Calculated properties

Calculations on MgTiS2 [R-3m] with r2SCAN yield a magnetization M of 0.00 Bohr magnetons per atom.
With HSE06, we obtain for sodium iron oxide (Na₂FeO₃) [C2] a maximum magnetic moment on an individual atom of 4.02 Bohr magnetons, a μ0M of 0.00 T and a ferromagnetic stabilization energy relative to the lowest competing magnetic order of -8 meV per magnetic atom.
With r2SCAN, we obtain for lutetium copper zinc sulfide (LuCu₃ZnS₄) [Pmc2₁] a magnetization M of 0.00 Bohr magnetons per atom.
Calculations on SrCa2Bi2 [Cmc21] with r2SCANh yield a formation enthalpy of -1.10 eV atom⁻¹.